DFT results

BiCuOSe [P4/nmm]
functional: r²SCAN, with faces that a learned potential relaxed and DFT didn't
5 nm particle formation energy from slabs optimized with a machine learning potential rather than DFT: -0.627 eV per atom

trigonal Cu2Te [P-3m1, trigonal]
functional: r²SCAN
total magnetic moment per atom: 0.00 Bohr magnetons per atom

rhombohedral Mg2SCl2 [R-3m, rhombohedral]
functional: optB86b-vdW
ΔH_f: -1.88 eV per atom

L12 Fe3Ga [Pm-3m, cubic]
functional: r²SCAN
site magnetic moment (max.): 2.60 μ_B
saturation magnetization: 1.75 T
absolute DOS spin polarization at E_F: 48 %
energy of the lowest non-ferromagnetic order relative to the ferromagnetic state: 155 meV per magnetic atom
measured: Fe3Ga (Fm-3m): ordered moment = 1.5 μB (for Fe, 298 K, site A)

triclinic BaAg4S3 [P-1, triclinic]
functional: r²SCAN+rVV10
total magnetic moment per atom: 0.00 Bohr magnetons per atom

trigonal CsLiWO4 [P31c, trigonal]
functional: GGA-PBEsol
cell volume per atom: 19.3 Å^3/atom

tetragonal Cu2Ge5Te4Se8 [I-4, tetragonal], (001) facet
functional: r²SCAN
γ_surf: 0.36 J m⁻²

β-VO(PO4) [Pnma, orthorhombic]
functional: DD-r²SCANH
calculated bandgap energy: 4.24 eV

rhombohedral TlYS2 [R-3m, rhombohedral]
functional: r²SCAN+rVV10
ΔH_f: -1.74 eV per atom

GaP:Zn ([Zn] = 10^18.5 cm⁻³, growth temperature 900 °C, anion share 0)
functional: VASP (PBEsol with hybrid band edges)
log10 of the free hole concentration p in cm⁻³: 18.34
acceptor ionization energy: 0.0451 eV
decimal logarithm of the compensation charge density in cm⁻³: 16.75
log10 of the solid solubility limit in atoms/cm³: 18.71
supersaturation of the dopant: -0.0822 eV

tetragonal Rb2Li3InS4 [P4_222, tetragonal]
functional: GGA-PBEsol
total magnetic moment per atom: 0.00 Bohr magnetons per atom

monoclinic Rh2SnSbP2 [P2_1, monoclinic], (100) facet
functional: RPBE
RPBE ΔE_ads(*C): 3.77 eV
E_ads of CH3 (RPBE): 0.51 eV
RPBE adsorption energy difference ΔE_C − ΔE_CH3: 3.26 eV

rhombohedral YOF [R-3m, rhombohedral]
functional: r²SCAN
total magnetic moment per atom: 0.00 Bohr magnetons per atom

M'-YTaO4 [P2/c]
functional: r²SCAN
ρ: 7.52 g/cm³
E_hull (compound itself excluded from the hull): -65 meV per atom
cohesive energy (E_coh): 7.44 eV per atom
measured: YTaO4 (M' monoclinic, P2/c): density = 7.55 g/cm³ (lightly doped phosphor)

GaSb, doped with 10^19.38 cm⁻³ Zn, grown at 600 °C with anion share 0.6 and 10^−1 bar of hydrogen, annealed at 400 °C
functional: HSE (33% exact exchange) defect energies in mass action
log10 of the free hole concentration p in cm⁻³: 19.38
decimal logarithm of the compensation charge density in cm⁻³: 13.94
supersaturation of the dopant: -0.538 eV

tetragonal YSb2O4Cl [P4/mmm, tetragonal]
functional: G₀W₀@r²SCAN
quasi-particle gap from single-shot GW: 2.16 eV